Formula	Space group	System	Theory	Remark	Result
Ga$_5$As$_3$Te$_3$	Pmm2, no. 25	point defect V$_{Te}^{×}$ (3-fold site), 66-atom cell, from the pure elements	SOGGA	doubtful: it includes the strain energy of another functional's geometry	formation energy 2.2 eV
MgRh$_4$Zn$_2$Ge	P4/mmm, no. 123	point defect V$_{Ge}^{×}$, 32-atom cell	DFT-r2SCAN	-	mean outward shift of the defect site's first shell of neighbours 0.030 Å; largest shift of a host atom 0.094 Å
Mg$_5$Zn$_4$Al$_4$	P-1, no. 2	point defect V$_{Mg}^{×}$ (4-fold site), 26-atom cell	DFT-PBEsol	-	density of states within about 0.4 eV of the Fermi level 0.384 states/eV per atom
Al$_4$Te$_4$BrClI$_2$	P1, no. 1	-	EV93	-	mean electronic relative permittivity 4.140; long-wavelength refractive index (mean over directions) 2.035
Ba$_2$MnB$_2$O$_6$ (0 1 0) surface	C2/m, no. 12	8.0 Å film	DFT-r2SCAN	not the ground state	electron affinity 2.0 eV
SrNi4Cu8	C2/m	-	DFT-PBEsol	-	density of states within about 0.4 eV of the Fermi level 0.632 states/eV per atom
Ti$_5$Cr$_2$C$_2$N$_5$	R3m, no. 160	point defect Pb$_{Ti}$ (site 3 of 5), 20% Pb	HSE12	-	net spin moment of the cell 5.449 μB; largest spin moment on one atom 2.568 μB
CaLa$_2$CSn	P2/m, no. 10	point defect Si$_{Sn}$, 1 in 6	DFT-r2SCAN	-	density of states within about 0.4 eV of the Fermi level 0.290 states/eV per atom
MnZnGa$_2$	P4/mmm, no. 123	point defect Mg$_{Mn}$, 1 in 8	PBEsol+DMFT	-	largest lasting moment of a d shell in the paramagnet 2.864 μB; largest instantaneous moment of a d shell 3.149 μB
NbSe$_2$ (niobium diselenide)	P6$_3$/mmc, no. 194	-	rVV10	-	density of states within about 0.4 eV of the Fermi level 0.645 states/eV per atom
TaAu$_5$	P4/mmm, no. 123	point defect V$_{Au}^{×}$ (site 2 of 3), 24-atom cell, Au-rich	DFT-HSE06	doubtful: it includes the strain energy of another functional's geometry	formation energy 0.8 eV
Mg8Au3Bi2	Cmmm	(010) surface, 21.9 Å film	DFT-r2SCAN	-	work function 4.4 eV
Bi3Te2Se	P-3m1	-	HISS	-	computed gap between filled and empty levels 0.000 eV
ikunolite (Bi$_4$S$_3$)	-	point defect Se$_{S}$ (6-fold site), 1 in 12	r2SCAN+D3(BJ)	-	substitution energy 0.2 eV
Cs$_2$Tl$_2$Te$_2$Se	P-1, no. 2	-	optB88-vdW	-	computed band gap 0.0 eV
LiMnCl$_3$	R-3, no. 148	-	DFT-PBEsol	-	Poisson's ratio (Hill average) 0.309; longitudinal speed of sound in a polycrystal 4.451 km/s; transverse speed of sound in a polycrystal 2.338 km/s; elastic Debye temperature 287.9 K